First-principles data

[HSE06@PBE] Lu2Ge2O5 (P-3m1): theoretical band-gap energy = 1.6 eV
[GGA-PBEsol] ZrSnS2Se2, two-dimensional (2D) nanosheet, +3% biaxial strain in its plane: valence band maximum below the vacuum level = 6.1 eV
[SCAN] Mo5B2Si T2 phase: mean density of states in a window of roughly ±0.4 eV centred on EF = 0.584 states/eV per atom
[MACE-MPA-0 (machine-learned potential)] Mn5NiSnGe (Amm2, orthorhombic) (remark: without LO-TO splitting): ω_max(Γ) = 234 1/cm
[GGA-PBEsol] ordered Hf0.75Zr0.25O2 (I-42m, tetragonal), +1% uniaxial strain along [001]: electron effective mass = 0.84 m0
[PBE+D3(BJ)] Hf3V2Se8Te2 (P3m1, trigonal), +1.5% uniaxial strain along [1-100]: mean density of states in a window of roughly ±0.4 eV centred on EF = 0.482 states/eV per atom, spin polarization P close to the Fermi level = 56.36 %, highest spin moment of any atom = 1.357 μ_B, strain energy per atom = 1.319 meV atom⁻¹, σ_uniaxial (tensile > 0) = 1.248 GPa
[SCAN] TiNbO4 (P-4m2), on the lattice of TiGeO4: net spin moment = 0.2 μ_B/atom
[revPBE] Ca2AgSn (Amm2, orthorhombic), +2.4% biaxial strain in the (100) plane, other dimensions held (remark: doubtful: the k-mesh, or the interpolation on it, may be too coarse): mean density of states in a window of roughly ±0.2 eV centred on EF = 0.557 states/eV per atom, mean carrier speed at the Fermi energy = 4.269 10⁵ m/s